DFT results

At the DFT-LDA level, a neutral vacant P site (site 6 of 7) in ordered In<sub>0.875</sub>Al<sub>0.125</sub>P<sub>0.875</sub>As<sub>0.125</sub> (Pm, monoclinic) (cell size N<sub>atoms</sub> = 32) shows a calculated energy of the lowest unoccupied state relative to the highest occupied state of 0.000 eV. According to M06-SX, a neutral vacant In site (site 6 of 6) in In<sub>6</sub>N<sub>5</sub>As (P3m1, trigonal) (cell size N<sub>atoms</sub> = 36) (remark: doubtful: the moment doesn't fit the electron count, so bands are partly filled on this k-mesh) has a calculated energy of the lowest unoccupied state relative to the highest occupied state of 0.000 eV, a net spin magnetic moment per cell of 1.498 Bohr magnetons and a largest atomic spin magnetic moment of 0.529 Bohr magnetons. According to DFT (PBEsol), a neutral vacant Cd site (next to 3 S and 1 Te) in ordered Cd<sub>0.4</sub>Hg<sub>0.6</sub>S<sub>0.2</sub>Te<sub>0.8</sub> (Cm, monoclinic) (cell size N<sub>atoms</sub> = 30) (remark: doubtful: it relaxed to a cell whose proportions differ from the given one's by over 8%) has a calculated energy of the lowest unoccupied state relative to the highest occupied state of 0.000 eV. According to r²SCAN+D3(BJ)-ATM, an O dopant on a F site (6-fold site) in layered perovskite K<sub>2</sub>ZnF<sub>4</sub> (1 out of 20) has a calculated energy of the lowest unoccupied state relative to the highest occupied state of 1.065 eV. At the DFT (PBEsol) level, a Hf dopant on an Ag site in chalcopyrite AgGaTe<sub>2</sub> (1 out of 8) shows a calculated energy of the lowest unoccupied state relative to the highest occupied state of 0.000 eV. According to hybrid DFT (HSE06), a Pt dopant on a B site in zincblende BP (F-43m, cubic) (1 out of 27) has a calculated energy of the lowest unoccupied state relative to the highest occupied state of 0.000 eV. At the DFT (PBEsol) level, an O dopant on a F site in Rb<sub>2</sub>OsF<sub>2</sub>Br<sub>4</sub> (C2/m, monoclinic) (1 out of 8) shows a calculated energy of the lowest unoccupied state relative to the highest occupied state of 0.000 eV. At the hybrid DFT (HSE06) level, a neutral As vacancy (site 4 of 6) in B8PAs6Sb (Cm) (32-atom cell) shows a calculated energy of the lowest unoccupied state relative to the highest occupied state of 0.000 eV, a net spin magnetic moment per cell of 1 Bohr magnetons and a largest atomic spin magnetic moment of 0.249 Bohr magnetons.